DFT results

KBaAs [P63/mmc]; r²SCAN; mean atomic volume: 33.5 Å^3/atom
monoclinic TiSb2S5 [C2/m]; vdW-DF-cx; mean atomic volume: 23.8 Å^3/atom